Computed values

Nb₄N₃ [I4/mmm], interstitial magnesium atom; DFT-r2SCAN; Bader charge of Mg: 1.49 e; magnetic moment of Mg: 0 μB; relaxation volume: 14.9 Å³; shortest Mg-N distance: 2.25 Å; shortest Mg-Nb distance: 2.32 Å